Computed values

r²SCAN+rVV10 gives TiSi$_{2}$(010) [Cmcm] grown on hexagonal MoTe$_{2}$(0001) (remark: this method failed a lab check: work of separation) a work of separation of 1.01 J/m².
r²SCAN+rVV10 gives orthorhombic K$_{2}$PtS$_{2}$(001) grown on triclinic HfZrO$_{4}$(001) [baddeleyite (001)] a work of separation of 0.568 J/m², a shortest distance across of 2.58 Å and an interface dipole of -2.49 eV.
r²SCAN+rVV10 gives cubic CeO$_{2}$(111) grown on wurtzite-stannite Cu$_{2}$HgSiSe$_{4}$(010) a work of separation of 0.725 J/m², a shortest distance across of 1.93 Å and an interface dipole of -0.343 eV.
r²SCAN+rVV10 predicts that cubic Pd$_{13}$Te$_{3}$(100) grown on 3C-Ag(100) has a work of separation of 2.33 J/m², a shortest distance across of 2.62 Å and a contact potential of 0.411 eV.
r²SCAN+rVV10 gives tetragonal TaO$_{2}$(110) grown on monoclinic ZnSiO$_{3}$(100) (remark: this method failed a lab check: work of separation) a work of separation of 1.10 J/m².
r²SCAN+rVV10 gives bct In(110) grown on orthorhombic V$_{2}$B$_{3}$(010) a work of separation of 3.19 J/m², a shortest distance across of 2.70 Å and a contact potential of -0.0277 eV.
r²SCAN+rVV10 predicts that rhombohedral RbLaO$_{2}$(10$\bar{1}$4) grown on cubic SrTiO$_{3}$(100) has a work of separation of 2.74 J/m², a shortest distance across of 1.91 Å and an interface dipole of -2.94 eV.
r²SCAN+rVV10 gives cubic V$_{3}$Ge(110) grown on hexagonal BeO(11$\bar{2}$0) (remark: this method failed a lab check: work of separation) a work of separation of 1.86 J/m².
r²SCAN+rVV10 predicts that tetragonal NbAs(101) grown on orthorhombic LaYO$_{3}$(001) (remark: this method failed a lab check: work of separation) has a work of separation of 2.19 J/m².
r²SCAN+rVV10 gives cubic PtSn$_{2}$(111) grown on trigonal ThCu$_{2}$P$_{2}$(0001) (remark: this method failed a lab check: work of separation) a work of separation of 0.955 J/m².
r²SCAN+rVV10 gives hexagonal WSe$_{2}$(0001) grown on rhombohedral CuAlO$_{2}$(01$\bar{1}$2) a work of separation of 0.462 J/m², a shortest distance across of 3.07 Å and an interface dipole of -0.109 eV.
r²SCAN+rVV10 gives rhombohedral RbLuS$_{2}$(0001) grown on cubic Ge(100), lattice match 2 a work of separation of 0.398 J/m², a shortest distance across of 3.54 Å and an interface dipole of -3.33 eV.
r²SCAN+rVV10 gives the orthorhombic TiGe2 (010)/rhombohedral RbLaS2 (0001) interface (remark: this method failed a lab check: work of separation) a work of separation of 0.277 J/m².
r²SCAN+rVV10 predicts that tetragonal TiAl(101) grown on SnSe(100) [Pnma] (remark: this method failed a lab check: work of separation) has a work of separation of 1.77 J/m².
r²SCAN+rVV10 gives antifluorite Ir$_{2}$P(100) grown on palmierite-type Ba$_{3}$V$_{2}$O$_{8}$(01$\bar{1}$2), lattice match 2 (remark: this method failed a lab check: work of separation) a work of separation of 1.14 J/m².
r²SCAN+rVV10 gives Fm-3m PbTe(110) on P21/c SrNb2O6(010) a work of separation of 0.497 J/m², a shortest distance across of 2.69 Å and an interface dipole of 0.519 eV.